Calculated properties

Task: estimate the rev-vdW-DF2 result for adsorbed H atom on I-precovered Ir(111), I precoverage 4.8 × 10¹⁴ cm⁻² (1.03 nm² cell).
Answer: shortest H-Ir distance (adsorbate H, surface Ir) 1.60 angstrom